Formula; Space group; Theory; Density [g/cc]; Energy above the convex hull of competing phases [meV atom⁻¹]; Cohesive energy of the solid [eV per atom]; Density of states at the Fermi energy [per eV per atom]; expt.
tetragonal HfGeSe; P4/nmm; r2SCAN+rVV10; 9.81; -54; 5.57; 0.11; density = 9.8 g/cm³ (tetragonal, X-ray density from lattice parameters)